| Formula | Space group | Case | Functional | Remark | Result |
|---|---|---|---|---|---|
| TaNb5Ga2N2 | Amm2 | - | r2SCAN+SOC | doubtful: it includes the strain energy of another functional's geometry | heat of formation -0.80 eV/atom |
| CaPd3Au2(0001) slab | R-3m | t_film = 14.0 Å | AM05 | - | theoretical band gap 0.00 eV |
| RhSnS | P-1 | substitutional Te impurity at the S site (Te_S), 1/12 substitution | HSE12s | - | theoretical largest Eg near the Fermi energy 0.338 eV; theoretical gap between the highest occupied and lowest unoccupied levels 0.338 eV |
| InAlTe3 | Cmc21 | - | PBEsol+D3(BJ) | - | average volume per atom 30.4 Å³/atom |
| Sc8C4S2TeSe | Imm2 | - | r2SCAN meta-GGA | - | average volume per atom 16.3 Å³/atom |
| Hf5C4N(100) slab | C2/m | t_film = 4.7 Å | HISS | - | theoretical band gap 0.00 eV |
| GaAlNSb(010) slab | Cc | t_film = 11.2 Å | optB88-vdW | doubtful: it includes the strain energy of another functional's geometry | E_surf 0.62 J/m² |
| cadmium telluride(010) slab | Pbca | t_film = 9.2 Å | MACE-MPA-0 (machine-learned potential) | - | E_surf 0.09 J/m² |
| ScGeO | P4/nmm | substitutional Se impurity at the O site (Se_O), 1/8 substitution | DFT-LDA | doubtful: it includes the strain energy of another functional's geometry | substitution energy 7.01 eV |
| chalcopyrite BeGeN2(110) slab | - | t_film = 5.9 Å | DFT-LDA | - | electron affinity 3.99 eV |
| Sc2GeTe(11-20) slab | P63/mmc | t_film = 4.0 Å | MS-PBEl | doubtful: it includes the strain energy of another functional's geometry | E_surf 0.87 J/m² |
| Ge | P43212 | W substituting for Ge (site 1 of 2), 1 in 48 | HSE06 hybrid DFT | doubtful | substitution energy 3.66 eV |